Calculations on MgB9N(10-11) (R-3m) with a Ni2Si(001) (Pnma) overlayer with r2SCAN+rVV10 with HSE06 band edges (remark: this method failed a lab check: a barrier's change between two metals on one substrate) yield a barrier height Φ_Bn of 1.08 eV and a barrier height Φ_Bp of 1.27 eV.
Calculations on F-43m GaSb(110) on F-43m DyNiSb(110), fit 2 with r2SCAN+rVV10 yield a separation work of 1.51 J/m², a shortest interfacial contact distance of 2.37 Å and an interfacial dipole energy of 0.762 eV.